DFT results

According to r2SCAN+rVV10 with HSE06 band edges, a Mn atom occupying a Cu lattice site (Mn_{Cu}) in Cu2HgSe2SiTe2 (C2) (Δμ at the growth limit of lowest defect ΔHf) (remark: further charges may be stable) has an E_form (EF at midgap) of 0.65 eV.
According to r2SCAN with HSE06 band edges, an In-on-Y antisite defect (In_{Y}) in h-yttrium indium oxide (4b site at fractional coordinates 1/3, 2/3, 0.04, optimal growth conditions for forming this defect) has an E_form (EF at midgap) of 0.58 eV.
At the r2SCAN with HSE06 band edges level, a Ba-on-Zr antisite defect (Ba_{Zr}) in B6Ba7O18Zr (R-3) (Δμ at the growth limit of lowest defect ΔHf) (remark: further charges may be stable) shows an E_form (EF at midgap) of -1.17 eV.
At the r2SCAN with HSE06 band edges level, a Sn-on-Hf antisite defect (Sn_{Hf}) in HfO4Sn (Cmmm) (Δμ at the growth limit of lowest defect ΔHf) shows an E_form (EF at midgap) of 0.02 eV.
At the r2SCAN with HSE06 band edges level, a S atom occupying a N lattice site (S_{N}) in GeN6Sr7 (Pbcn) (defect on 8d at 0.17, 0.09, 1.0, atomic chemical potentials from the phases the material would decompose to) (remark: further charges may be stable) shows an E_form (EF at midgap) of 0.51 eV.
At the r2SCAN with HSE06 band edges level, a Li atom occupying a Zn lattice site (Li_{Zn}) in Ba2O3Zn (C2/c) (Δμ at the growth limit of lowest defect ΔHf) shows an E_form (EF at midgap) of -0.50 eV.
According to r2SCAN+rVV10 with HSE06 band edges, a Gd atom occupying a Hf lattice site (Gd_{Hf}) in HfSe3Tl2 (P2_1/m) (Δμ at the growth limit of lowest defect ΔHf) has an E_form (EF at midgap) of -0.40 eV.
According to r2SCAN with HSE06 band edges, interstitial Ca in pseudowollastonite (CaSiO3) (C2/c) (in the growth that favours it most) (remark: further charges may be stable) has an E_form (EF at midgap) of 0.52 eV.
According to r2SCAN with HSE06 band edges, a Nb atom occupying a Ti lattice site (Nb_{Ti}) in pre-perovskite lead titanate (I4/m) (Δμ at the growth limit of lowest defect ΔHf) (remark: further charges may be stable) has an E_form (EF at midgap) of -0.36 eV.
According to r2SCAN with HSE06 band edges, a W atom occupying an As lattice site (W_{As}) in As2O6Sr (P-31m) (Δμ at the growth limit of lowest defect ΔHf) (remark: further charges may be stable) has an E_form (EF at midgap) of 0.79 eV.
At the r2SCAN with HSE06 band edges level, a Sc atom occupying a Mg lattice site (Sc_{Mg}) in magnesite (magnesium carbonate) (Δμ at the growth limit of lowest defect ΔHf) shows an E_form (EF at midgap) of 0.43 eV.
At the r2SCAN with HSE06 band edges level, interstitial Cu (Cu_{i}) in silver(III) oxide (Fdd2) (equilibrated with the crystal's decomposition phases) shows an E_form (EF at midgap) of 0.42 eV.